First-principles data

Calculations on a C dangling bond (backed by three Si, a C adatom over a second-layer C) with added Cl near the interface of SiO2 on the polar faces of 4H-SiC (0.4 Å into the amorphous SiO2 from interface 1, the Si face (0001) of 4H-SiC against SiO2) with HISS (remark: one site in one model; a metastable level in HSE06; a lower structure may be missing; a nearby site is lower; a lower state of another sort isn't counted; the same calculation in HSE06 missed its lab check) yield a (+1/0) charge transition level above the VBM of 4H-SiC of 0.34 eV.